Calculated properties

ZnYMg in P-62m; vdW-DF-cx (remark: doubtful: it includes the strain energy of another functional's geometry); formation energy per atom -0.28 eV per atom
InAu2Ca in Fm-3m, Au_In⁰ center, 32-atom cell, from the pure elements; HSE06 (remark: doubtful: it includes the strain energy of another functional's geometry); formation energy 0.41 eV
In2NiIrMg4 in P-6m2, Al_Mg center (next to 3 In, 3 Ir, 4 Mg and 1 Ni), 25% Al; vdW-DF3-opt2; DOS within ~0.4 eV of EF 0.387 states/eV per atom
ZrFe2O5 in Cmcm, V_O⁰ center (next to 2 Fe and 2 Zr), 48-atom cell; r2SCAN (remark: doubtful: the run may have ended in a false, metastable or unconverged electronic or spin state); total magnetic moment per cell 0.182 μ_B
Pt3In in I4/mmm, (100) surface, 4.1 Å film; r2SCAN+SOC; WF 4.94 eV
WCaO4 in P2/c; HSE06; lattice constant a 5.162 Å; b lattice parameter 5.858 Å; unit cell dimension c 5.142 Å
Pt3IrCa2Si4 in C222; HSE06; DOS within ~0.4 eV of EF 0.264 states/eV per atom
Pd10Mn in C2/m; PBEsol+DMFT; long-time d-shell moment in the paramagnet (maximum over sites) 4.115 μ_B; maximum short-time (τ = 0) d-shell moment 4.191 μ_B
Zn7BeTe8 in Amm2, Al_Zn center (site 1 of 4), 1 in 14; MS-PBEl (remark: doubtful: it includes the strain energy of another functional's geometry); ΔE_sub 1.24 eV
12H polytype of CdI2 in P-3m1, atomically thin sheet, 1 layer; r2SCAN+D4 (remark: doubtful: it includes the strain energy of another functional's geometry); formation energy per atom -0.89 eV per atom
Ta5NbN3 in R3, neutral Nb vacancy, 36-atom cell, from the pure elements; r2SCAN+SOC (remark: doubtful: it includes the strain energy of another functional's geometry); formation energy 2.11 eV
Ag2AsSe3 in Imm2; PBEsol; formation energy per atom -0.03 eV per atom